Calculated properties

formula & system & functional & remark & ΔE$_{rxn}$ (separated reactants → product) [eV] \\
\hline
Ge(110) with one H bonded to every outermost Ge atom & etch step (*Ge)(*GeH)2GeCl + Cl2(g) → (*GeH)2GeCl2 + *GeCl (Cl2 breaking the Ge-Ge back bond), 1.36 nm² slab cell & ωB97M-V//r2SCAN+rVV10 & not checked against measurements & -2.13 \\